Computed values

GGA-PBEsol predicts that the (11-20) facet of PtTe (space group R-3m, rhombohedral) (7.9 Å film) has an electronic DOS in a window of about ±0.2 eV centered on the Fermi energy of 0.488 states/eV per atom. PET-MAD-S 1.6+D3(BJ) (machine-learned potential) gives tetragonal GaAlIn2Sb4 (space group #121) a shear modulus (VRH average) of 23.04 GPa, a Young's modulus E in the Hill approximation of 59.37 GPa, a highest Γ-point phonon frequency of the simulation cell of 297.1 1/cm, a mixing enthalpy with respect to P-4m2 InAlSb<sub>2</sub> and P-4m2 InGaSb<sub>2</sub> of 1.830 meV per atom, a Poisson's ratio from the Hill-averaged bulk and shear moduli of 0.288 and a Vickers hardness predicted by an empirical model of 3.479 GPa. DFT-LDA predicts that InN<sub>2</sub>Sc (space group Pmmn, orthorhombic) has an electron effective mass of 0.67 m0. PBE+rVV10L gives the (110) facet of L10 GaMn (9.6 Å film) (remark: doubtful: it includes the strain energy of another functional's geometry) a surface formation energy of 1.72 J/m2. r²SCAN predicts that the (001) facet of scheelite-type CaF<sub>4</sub>Zn (5.5 Å film) has a mean NN distance of 1.970 Å, a slab thickness between the outermost nuclei of 4.593 Å and a smallest interatomic separation of 1.893 Å. DFT-LDA predicts that the (0001) facet of In<sub>4</sub>Li<sub>5</sub> (space group P-3m1, trigonal) (8.8 Å film) has an electronic DOS in a window of about ±0.2 eV centered on the Fermi energy of 0.280 states/eV per atom. r²SCAN gives FeCoP (space group Pnma) (remark: doubtful: it includes the strain energy of another functional's geometry) an enthalpy of formation of -0.44 eV/atom. HSE06@PBE predicts that the (010) facet of Si<sub>3</sub>Sn (space group Fmm2, orthorhombic) (14.5 Å film, hydrogen-capped) has a calculated band gap of 1.00 eV.